r²SCAN+U gives SrCoO3 in P63/mmc a number of electrons in occupied 3d states per Co atom of 6.9, a centroid of the occupied Co 3d PDOS (E_VBM = 0) of -3.77 eV, a number of electrons in occupied 2p states per O atom of 5.0 and a centroid of the occupied O 2p PDOS (E_VBM = 0) of -2.70 eV. r2SCAN meta-GGA gives BiP₂O₇ in P2₁/c, #14 a number of electrons in occupied 6s states per Bi atom of 1.6, a DOS-weighted average of E − EF over occupied Bi 6s states of -8.50 eV, a number of electrons in occupied 6p states per Bi atom of 1.1, a DOS-weighted average of E − EF over occupied Bi 6p states of -5.82 eV, a number of electrons in occupied 3p states per P atom of 1.1 and a DOS-weighted average of E − EF over occupied P 3p states of -5.90 eV. r2SCAN meta-GGA gives BaAuSi in P213 a number of electrons in occupied 5p states per Ba atom of 6.0, a DOS-weighted average of E − EF over occupied Ba 5p states of -13.83 eV, a number of electrons in occupied 5d states per Au atom of 9.6, a DOS-weighted average of E − EF over occupied Au 5d states of -5.31 eV, a number of electrons in occupied 3p states per Si atom of 3.6 and a DOS-weighted average of E − EF over occupied Si 3p states of -2.58 eV. r2SCAN meta-GGA predicts that Ba2Au15In2 in R-3m has a number of electrons in occupied 5p states per Ba atom of 6.0, a DOS-weighted average of E − EF over occupied Ba 5p states of -13.70 eV, a number of electrons in occupied 5d states per Au atom of 9.8, a DOS-weighted average of E − EF over occupied Au 5d states of -4.48 eV, a number of electrons in occupied 5s states per In atom of 1.5 and a DOS-weighted average of E − EF over occupied In 5s states of -5.27 eV. r²SCAN+U gives TiW(PO₄)₃ in R3c, #161 a number of electrons in occupied 2p states per O atom of 5.0 and a centroid of the occupied O 2p PDOS (E_VBM = 0) of -4.57 eV. r²SCAN+U gives Cu₂CoMn₃(PO₄)₆ in P1, #1 a number of electrons in occupied 3p states per P atom of 1.0, a centroid of the occupied P 3p PDOS (E_VBM = 0) of -5.97 eV, a number of electrons in occupied 2p states per O atom of 5.0 and a centroid of the occupied O 2p PDOS (E_VBM = 0) of -3.81 eV. r2SCAN meta-GGA gives Na₃Cr₂H₉ in P-3m1, #164 a number of electrons in occupied 3d states per Cr atom of 4.9, a centroid of the occupied Cr 3d PDOS (E_VBM = 0) of -0.63 eV, a number of electrons in occupied 1s states per H atom of 1.3 and a centroid of the occupied H 1s PDOS (E_VBM = 0) of -1.89 eV. r2SCAN meta-GGA predicts that HfCo₁₂B₆ in R-3m, #166 has a number of electrons in occupied 5d states per Hf atom of 2.7, a DOS-weighted average of E − EF over occupied Hf 5d states of -2.88 eV, a number of electrons in occupied 3d states per Co atom of 7.8, a DOS-weighted average of E − EF over occupied Co 3d states of -2.44 eV, a number of electrons in occupied 2p states per B atom of 2.7 and a DOS-weighted average of E − EF over occupied B 2p states of -4.62 eV. r²SCAN+rVV10 gives Y6ZnTe3Se2 in C2/m a number of electrons in occupied 4d states per Y atom of 2.2, a DOS-weighted average of E − EF over occupied Y 4d states of -2.90 eV, a number of electrons in occupied 3d states per Zn atom of 9.9, a DOS-weighted average of E − EF over occupied Zn 3d states of -7.17 eV, a number of electrons in occupied 5s states per Te atom of 1.6 and a DOS-weighted average of E − EF over occupied Te 5s states of -12.59 eV. r2SCAN meta-GGA predicts that CaMg3Zn8 in R3m has a number of electrons in occupied 3d states per Zn atom of 10 and a DOS-weighted average of E − EF over occupied Zn 3d states of -7.83 eV. r2SCAN meta-GGA predicts that Sc₂Pt₃Al₉ in C2/c, #15 has a number of electrons in occupied 3d states per Sc atom of 2.1, a DOS-weighted average of E − EF over occupied Sc 3d states of -2.36 eV, a number of electrons in occupied 5d states per Pt atom of 9.0, a DOS-weighted average of E − EF over occupied Pt 5d states of -5.46 eV, a number of electrons in occupied 3p states per Al atom of 2.2 and a DOS-weighted average of E − EF over occupied Al 3p states of -4.70 eV. r2SCAN meta-GGA gives Nb₂PtZn₃ in P6₃/mmc, #194 a number of electrons in occupied 4d states per Nb atom of 4.6, a DOS-weighted average of E − EF over occupied Nb 4d states of -1.67 eV, a number of electrons in occupied 5d states per Pt atom of 9.0, a DOS-weighted average of E − EF over occupied Pt 5d states of -3.89 eV, a number of electrons in occupied 3d states per Zn atom of 9.9 and a DOS-weighted average of E − EF over occupied Zn 3d states of -7.38 eV. r²SCAN+rVV10 gives CdZnTeSe in R3m, #160 a number of electrons in occupied 4d states per Cd atom of 10, a centroid of the occupied Cd 4d PDOS (E_VBM = 0) of -8.28 eV, a number of electrons in occupied 3d states per Zn atom of 10, a centroid of the occupied Zn 3d PDOS (E_VBM = 0) of -6.67 eV, a number of electrons in occupied 5s states per Te atom of 1.9 and a centroid of the occupied Te 5s PDOS (E_VBM = 0) of -10.97 eV. r2SCAN meta-GGA predicts that Sc₂PdAl₆ in P-3m1, #164 has a number of electrons in occupied 3d states per Sc atom of 1.9, a DOS-weighted average of E − EF over occupied Sc 3d states of -1.54 eV, a number of electrons in occupied 4d states per Pd atom of 9.3, a DOS-weighted average of E − EF over occupied Pd 4d states of -4.23 eV, a number of electrons in occupied 3p states per Al atom of 2.3 and a DOS-weighted average of E − EF over occupied Al 3p states of -3.43 eV. r²SCAN+rVV10 predicts that RbKEu₂Bi₂ in P4mm, #99 has a number of electrons in occupied 4p states per Rb atom of 6.0, a centroid of the occupied Rb 4p PDOS (E_VBM = 0) of -12.69 eV, a number of electrons in occupied 3p states per K atom of 6.0, a centroid of the occupied K 3p PDOS (E_VBM = 0) of -15.67 eV, a number of electrons in occupied 5d states per Eu atom of 1.3 and a number of electrons in occupied 4f states per Eu atom of 6.9. r²SCAN+rVV10 predicts that suredaite (PbSnS₃) has a number of electrons in occupied 3p states per S atom of 4.6 and a centroid of the occupied S 3p PDOS (E_VBM = 0) of -2.39 eV. r2SCAN meta-GGA gives Sr₂Zn₅Sn in Cmcm, #63 a number of electrons in occupied 3d states per Zn atom of 10, a DOS-weighted average of E − EF over occupied Zn 3d states of -7.35 eV, a number of electrons in occupied 5s states per Sn atom of 1.7, a DOS-weighted average of E − EF over occupied Sn 5s states of -7.17 eV, a number of electrons in occupied 5p states per Sn atom of 4.1 and a DOS-weighted average of E − EF over occupied Sn 5p states of -1.78 eV. r2SCAN meta-GGA predicts that SrCu₂Sb₂ in P4/nmm, #129 has a number of electrons in occupied 3d states per Cu atom of 9.8, a DOS-weighted average of E − EF over occupied Cu 3d states of -3.14 eV, a number of electrons in occupied 5s states per Sb atom of 1.7, a DOS-weighted average of E − EF over occupied Sb 5s states of -9.61 eV, a number of electrons in occupied 5p states per Sb atom of 4.1 and a DOS-weighted average of E − EF over occupied Sb 5p states of -3.19 eV. r²SCAN+rVV10 predicts that LaZrSb2 in R-3m has a number of electrons in occupied 5d states per La atom of 2.2, a number of electrons in occupied 4f states per La atom of 0.2, a DOS-weighted average of E − EF over occupied La 4f states of -1.68 eV, a number of electrons in occupied 4d states per Zr atom of 3.0, a DOS-weighted average of E − EF over occupied Zr 4d states of -2.59 eV and a number of electrons in occupied 5s states per Sb atom of 1.5. r²SCAN+rVV10 predicts that Pb₂MgCl₆ in P4₂/mnm, #136 has a number of electrons in occupied 6s states per Pb atom of 2.0, a centroid of the occupied Pb 6s PDOS (E_VBM = 0) of -5.91 eV, a number of electrons in occupied 6p states per Pb atom of 1.2, a number of electrons in occupied 3p states per Cl atom of 5.6 and a centroid of the occupied Cl 3p PDOS (E_VBM = 0) of -1.94 eV. r2SCAN meta-GGA gives Mg₂VPd₉ in P4/mmm, #123 a number of electrons in occupied 3d states per V atom of 3.7, a DOS-weighted average of E − EF over occupied V 3d states of -2.07 eV, a number of electrons in occupied 4d states per Pd atom of 9.4 and a DOS-weighted average of E − EF over occupied Pd 4d states of -2.72 eV. r2SCAN meta-GGA gives La₃AuIn₂ in P4/mmm, #123 a number of electrons in occupied 5s states per In atom of 1.2, a DOS-weighted average of E − EF over occupied In 5s states of -5.26 eV, a number of electrons in occupied 5p states per In atom of 2.0 and a DOS-weighted average of E − EF over occupied In 5p states of -1.38 eV. r2SCAN meta-GGA gives AcWO4F in C2/m a number of electrons in occupied 6d states per Ac atom of 0.9, a centroid of the occupied Ac 6d PDOS (E_VBM = 0) of -2.39 eV, a number of electrons in occupied 5f states per Ac atom of 0.4, a centroid of the occupied Ac 5f PDOS (E_VBM = 0) of -1.68 eV, a number of electrons in occupied 5d states per W atom of 3.2 and a centroid of the occupied W 5d PDOS (E_VBM = 0) of -3.21 eV. r²SCAN+U predicts that Li₄MnCr₃(PO₄)₄ in Pm, #6 has a number of electrons in occupied 2p states per O atom of 5.1 and a centroid of the occupied O 2p PDOS (E_VBM = 0) of -5.88 eV. r2SCAN meta-GGA predicts that Ca2Au2Al3 in C2/m has a number of electrons in occupied 5d states per Au atom of 9.6, a DOS-weighted average of E − EF over occupied Au 5d states of -5.63 eV, a number of electrons in occupied 3p states per Al atom of 2.7 and a DOS-weighted average of E − EF over occupied Al 3p states of -3.05 eV. r²SCAN+U+rVV10 predicts that CsLiFe2Cl8 in C2/m has a number of electrons in occupied 5p states per Cs atom of 6.0, a centroid of the occupied Cs 5p PDOS (E_VBM = 0) of -5.99 eV, a number of electrons in occupied 3d states per Fe atom of 5.8, a centroid of the occupied Fe 3d PDOS (E_VBM = 0) of -5.25 eV, a number of electrons in occupied 3p states per Cl atom of 5.6 and a centroid of the occupied Cl 3p PDOS (E_VBM = 0) of -1.44 eV. r2SCAN meta-GGA predicts that Y3Al5 in Cmcm has a number of electrons in occupied 4d states per Y atom of 2.2, a DOS-weighted average of E − EF over occupied Y 4d states of -1.68 eV, a number of electrons in occupied 3p states per Al atom of 2.2 and a DOS-weighted average of E − EF over occupied Al 3p states of -2.42 eV. r²SCAN+rVV10 gives C12H14N2O4S in Pc a number of electrons in occupied 2p states per C atom of 2.6, a centroid of the occupied C 2p PDOS (E_VBM = 0) of -5.22 eV, a number of electrons in occupied 1s states per H atom of 0.6, a centroid of the occupied H 1s PDOS (E_VBM = 0) of -5.84 eV, a number of electrons in occupied 2p states per O atom of 4.5 and a centroid of the occupied O 2p PDOS (E_VBM = 0) of -4.18 eV. r²SCAN+rVV10 gives C₄H₄BrN₂O₃Rb in P2₁/c, #14 a number of electrons in occupied 4p states per Rb atom of 6.0, a centroid of the occupied Rb 4p PDOS (E_VBM = 0) of -8.82 eV, a number of electrons in occupied 2p states per C atom of 2.1, a centroid of the occupied C 2p PDOS (E_VBM = 0) of -6.45 eV, a number of electrons in occupied 2p states per O atom of 4.7 and a centroid of the occupied O 2p PDOS (E_VBM = 0) of -3.59 eV. r²SCAN+U predicts that PuNbO4 in C2/c has a number of electrons in occupied 2p states per O atom of 4.8 and a centroid of the occupied O 2p PDOS (E_VBM = 0) of -4.59 eV. r2SCAN meta-GGA gives Zr₄TiBi in C2/c, #15 a number of electrons in occupied 6p states per Bi atom of 3.6 and a DOS-weighted average of E − EF over occupied Bi 6p states of -3.35 eV. r²SCAN+rVV10 predicts that KSrHgSb in F-43m, #216 has a number of electrons in occupied 3p states per K atom of 6.0, a centroid of the occupied K 3p PDOS (E_VBM = 0) of -14.28 eV, a number of electrons in occupied 5d states per Hg atom of 10, a centroid of the occupied Hg 5d PDOS (E_VBM = 0) of -7.11 eV, a number of electrons in occupied 5s states per Sb atom of 1.8 and a centroid of the occupied Sb 5s PDOS (E_VBM = 0) of -8.04 eV.